First-principles data

HSE gives Se on S's site in galena (PbS) [Fm-3m] (remark: this method missed its lab check) an only stable charge state of 0.00 e. DD-RSH-CAM gives Be on the Zn site in ZnTe an only stable charge state of 0.00 e.